First-principles data

Task: estimate the hybrid DFT (HSE06) result for oxygen interstitial close to the amorphous HfO2/amorphous InGaZn4O7 interface (1.0 Å into the amorphous InGaZn4O7 from interface 2, bonded to 2 O at charge +2, bonded to 2 Hf + 1 Zn at charge -2) (remark: one site in one model).
Answer: total spin moment in charge state +2 0.00 μ_B, minimum bond length at the O atom (O–O bond), charge state +2 1.409 Å and IAO partial charge on O (charge state +2) -0.08 e

Task: estimate the DFT (r2SCAN) result for an O atom (bonded to 1 In and 2 Ga; 3.86 Å from the defect) at interstitial H (charge -1; as H on metal; nearest metals In at 1.7 Å, Ga at 2.5 Å, Ga at 3.1 Å, Ga at 3.1 Å and In at 3.2 Å) in amorphous indium gallium zinc oxide with an atomic ratio of In:Ga:Zn = 1:2:1 (remark: such values missed their lab check; a learned potential made the glass; usually not the lowest form at this charge).
Answer: C_Q(¹⁷O) 5.82 MHz and quadrupolar asymmetry parameter ηQ 0.16

Task: estimate the r2SCAN ΔSCF on r2SCAN+rVV10 geometries result for an Al atom (in C2H6Al; bonded to 2 C, and to 2 O of the surface) of the adsorbed product of the step AlMe3 → AlMe2* + Me* on O(2×1)/W(110) with threefold-hollow adsorption at θ_O = 0.5 (coverage 0.88 per nm²) (remark: its lab check passed, but had no case like this; its calibration, in a metal, may not carry over; the product may have lower forms).
Answer: BE(Al 2p3/2) relative to the Fermi edge with single-line experimental calibration 73.36 eV

Task: estimate the LAK on r2SCAN geometries result for a Ga atom (bonded to 4 O; 3.19 Å from the defect) at interstitial H (charge -1; as a hydroxyl; nearest metals Ga at 2.4 Å, Ga at 2.4 Å, Ga at 2.5 Å, Ga at 3.0 Å and Ga at 3.2 Å) in a-Ga2O3 (remark: such values missed their lab check; a learned potential made the glass; metals trap two of the electrons).
Answer: C_Q(⁷¹Ga) -15.3 MHz

Q: What does r2SCAN on HSE06 geometries give for Al-site Ta in sapphire (aluminum(III) oxide) (charge -1, spin 3/2, about C3 symmetry, nucleus: Al with 6 O at 1.81 to 1.98 Å, 3.55 Å from the atom with the most spin, mean of 3 alike) (remark: the isotropic part lacks core polarization)?
A: The ²⁷Al Fermi contact coupling A_iso is 8.57 MHz and the b(²⁷Al) = (A∥ − A_iso)/2 is 0.57 MHz.

Q: What does B3LYP-D4/C-PCM give for the second intermediate in the aqueous cleavage of the Si-O bond of SiF3-OAl(OH)3⁻ (a cluster model of a silicate of Al) by OH⁻ (3 further explicit waters, etchant at 1 mol/L, associative path; at this point: adduct) (remark: continuum solvation is poor at so high a charge)?
A: The interatomic distance r(Si-O) for the bond to the departing group is 1.616 Å.

Q: What does DD-RSH-CAM give for Ti-site Nb in rhombohedral barium metatitanate (space group R3m) (remark: less sure for a partly filled d or f shell; this method missed its lab check)?
A: The donor level (+1/0) above Ev is 3.76 eV and the donor level (+1/0) below Ec is 1.43 eV.

Task: estimate the ωB97X-D3(BJ) result for gaseous Sc(NMe2)3 (name: tris(dimethylamido)scandium).
Answer: Hirshfeld partial charge on scandium 0.68 e and Hirshfeld group charge per coordinated dimethylamide -0.23 e

Q: What does DFT (r2SCAN) give for an O atom (bonded to 3 In and 1 Zn; 3.49 Å from the defect) at an O vacancy (charge +2; the missing O was bonded to 1 In and 2 Ga; nearest metals Ga at 1.8 Å, In at 2.4 Å, Ga at 2.7 Å, Ga at 3.2 Å and In at 3.6 Å) in amorphous indium gallium zinc oxide with an atomic ratio of In:Ga:Zn = 1:1:2 (remark: such values missed their lab check; a learned potential made the glass)?
A: The C_Q(¹⁷O) is 1.77 MHz and the quadrupolar asymmetry parameter ηQ is 0.31.

Task: estimate the r2SCAN-D4//ωB97X-D3(BJ) result for gaseous Sn(OH)(iPr-amd) (name: (N,N'-diisopropylacetamidinato)(hydroxo)tin) (remark: not checked against measurements).
Answer: vertical ionization energy 7.46 eV and first adiabatic ionization energy 7.04 eV

Task: estimate the B3LYP-D4/C-PCM result for the second intermediate in the aqueous cleavage of the Zn-O bond of Zn(OH)(H2O)2-OIn(OH)2(H2O) (a cluster model of an oxide of In, Ga, Zn or Sn, such as IGZO or ITO) by H2O2 (keeping its O-O bond) (3 further explicit waters, etchant at 1 mol/L, a path on which the metal first binds the new group; at this point: with the bond whole and a new group other than water on the metal).
Answer: interatomic distance r(Zn-O) for the bond to the departing group 1.981 Å

Q: What does hybrid DFT (HSE06) give for H_i close to the Si(001)–Si2N2O boundary (0.8 Å into the amorphous Si2N2O from interface 1, bonded to 1 Si at charge +1, bonded to 1 Si at charge -1) (remark: one site in one model; includes a wider rearrangement of the stack; this method missed its lab check)?
A: The 0/-1 CTL referenced to the VBM of amorphous Si2N2O is 2.46 eV and the conduction band minimum of amorphous Si2N2O minus the (0/-1) charge transition level is 2.55 eV.

Q: What does BEEF-vdW on rev-vdW-DF2 geometries give for an ordered monolayer of the carboxylic acid C12H24O3 (R-COOH → RCOO* + ½ H2, R = 11-hydroxyundecyl) on bare Ag(111) (4.63 molecules per nm², 1 per cell) (remark: not checked against measurements)?
A: The average reaction energy per adsorbate (uncoated surface and gas as reference, negative = favourable) is -0.72 eV and the work function of the unfunctionalized surface is 4.65 eV.

Q: What does r2SCAN on HSE06 geometries give for Al-site Y next to an Al-site vacancy in wurtzite aluminium nitride (space group P63mc) (charge -2, spin 1/2, about Cs symmetry, nucleus: N with 4 Al at 1.87 to 2.23 Å, 2.82 Å from the atom with the most spin)?
A: The ¹⁴N nuclear quadrupole coupling constant is 0.48 MHz and the ∫(ρ↑ − ρ↓) dV over the atom's Voronoi cell is 0.064 electrons.

Q: What does r2SCAN+rVV10 give for the band of the Si-O stretch of OH bonded to Si (mixed with the bend of OH bonded to Si; motion of the slab's own bonds; the higher in wavenumber of 2 such; 3 modes per cell) at the reacting site after the step O-H* + HfCp2Me2 → O-Hf(C5H5)2Me* + CH4 on (101)-oriented alpha-cristobalite SiO2 with 4.9 Q3 Si-OH surface sites per nm² (1.6 nm² cell) (remark: the product may have lower forms)?
A: The average length of the stretching bonds is 1.623 Å, the longitudinal Cartesian force constant between the bonded atoms is 27.2 eV/Å² and the share of the assigned vibration in the band is 46 %.

Task: estimate the PW6B95-D3(BJ)//ωB97X-D3(BJ) result for the exchange reaction SnCl2(g) + BBr3(g) → SnBrCl(g) + BBr2Cl(g) (remark: not checked against measurements).
Answer: H(TS) − ΣH(isolated starting reactants) at 298 K for step 2 of 2 on the singlet path -33.6 kJ/mol

Q: What does harmonic transition-state theory on r2SCAN+rVV10//rev-vdW-DF2 give for CH3CH(CH3)CH3* → CH3CH(CH2)CH3* + H* over the clean Al-terminated D023-ZrAl3(110) surface (remark: the same calculation in rev-vdW-DF2 missed its lab check on barriers)?
A: The log10 of the rate constant of the forward reaction in s⁻¹ at 200 °C is -1.8, the log10 of the rate constant of the forward reaction in s⁻¹ at 300 °C is 0.6, the log10 of the rate constant of the forward reaction in s⁻¹ at 400 °C is 2.3, the log10 kb (s⁻¹ per site, unit coverages) at 300 °C is 2.0 and the log10 of the fraction of gas-phase collisions with the surface that lead to reaction at 300 °C is -11.7.

Q: What does harmonic transition-state theory on optB88-vdW//rev-vdW-DF2 give for the reaction Mo((CH3)3CN)2(N(CH3)2)2* → Mo(CH3C(CH2)(CH3)N)((CH3)3CN)(N(CH3)2)2* + H* on Si-terminated Mo3Si(110) (remark: the same calculation in rev-vdW-DF2 missed its lab check on barriers)?
A: The log10 of the rate constant of the forward reaction in s⁻¹ at 200 °C is -4.9, the log10 of the rate constant of the forward reaction in s⁻¹ at 300 °C is -1.8 and the log10 of the rate constant of the forward reaction in s⁻¹ at 400 °C is 0.5.

Q: What does RPBE//rev-vdW-DF2 give for the reaction Ir(CH2CHCHCH2)(Cp)* + O* → Ir(CH2CHCCH2)(Cp)* + OH* on Ir(211) precovered with 7.7 O per nm² (1.82 nm² cell)?
A: The activation energy relative to the separately adsorbed reactants is 1.39 eV.

Task: estimate the r2SCAN+rVV10 result for 2% biaxially compressed free-standing ML 2H-WSe2 containing one Ti_W defect (remark: such values missed their lab check).
Answer: double acceptor level (-1/-2) above Ev 1.48 eV, double acceptor level (-1/-2) below Ec 0.29 eV and vacuum-aligned ε(-1/-2) -3.79 eV

Task: estimate the DFT (r2SCAN) result for an O atom (bonded to 4 Zn; 3.32 Å from the defect) at interstitial H (charge +1; as a hydroxyl; nearest metals Zn at 2.4 Å, Zn at 2.6 Å, Zn at 3.1 Å, Ga at 3.1 Å and Zn at 3.1 Å) in amorphous gallium-zinc oxide (1:5 Ga:Zn) (remark: not checked against measurements; a learned potential made the glass; without the cell's charged background, about 0.2 eV higher per unit of positive charge; with the core hole its sign may differ).
Answer: initial-state O 1s core-level binding energy shift relative to the O average in the defect-free film 0.10 eV and defect-induced initial-state shift in the O 1s binding energy of the same atom -0.01 eV

Task: estimate the r2SCAN+rVV10//rev-vdW-DF2 result for CpH on Rh(100) (remark: the same calculation in rev-vdW-DF2 missed its lab check).
Answer: E_ads (negative if bound) -3.05 eV and formation energy with CH4(g) and H2(g) as reference states 3.71 eV

Task: estimate the TASK on r2SCAN geometries result for hexagonal ZnO (P63mc) in which Mo substitutes for 1.39% of the Zn (dopant concentration 5.9×10²⁰ cm⁻³) (periodic array of neutral dopants, at the undoped r2SCAN lattice, site symmetry 3m, no spin-orbit coupling) (remark: the same calculation in HSE06 missed its lab check).
Answer: electron Drude effective mass 0.477 m_e and unscreened plasma energy ħω_p 1.84 eV

Task: estimate the PBEsol on HSE06 geometries result for Mn on Zr's site in monoclinic ZrO2 (space group P21/c) (charge -1, spin 2, about C1 symmetry).
Answer: integrated spin density summed over all Mn sites 3.67 electrons, integrated spin density summed over all O sites 0.25 electrons and integrated spin density summed over all Zr sites 0.08 electrons